DFT results

non-crystalline WO₃, reaction W-O + H2 → W-H + H-O of one molecule with one W-O bond, at one 1.7 Å bond picked for a low product, with the attacked W bonded to 4 O, and the leaving O to 1 W, in the product by r2SCAN+rVV10 (remark: a learned potential made the glass; other bonds change too; its cells are open ones, with large voids; reducing the cations instead may be far more favourable; the attacked bond doesn't fully break) -> partial charge of the attacked tungsten from Bader analysis 2.76 e, QTAIM charge of the leaving O atom -1.11 e, Bader charge of the molecule's attacking hydrogen -0.26 e, q_Bader(transferred H) 0.70 e